{"formula": "NbTl₂CsSe₄", "sg": "I4̄2m", "case": "with the lattice vectors of RbTl₂NbSe₄", "xc": "DFT-r2SCAN", "mean nearest-neighbour (NN) spacing [angstrom]": 2.743, "⟨d_NN⟩ (Cs site, 14-fold coordination) [angstrom]": 3.829}